We ran DFT-r2SCAN on the (100) surface of Ti2Ta2C3 (C2/m) (ending in Ta over Ti) and found that its workfunction is 4.85 eV.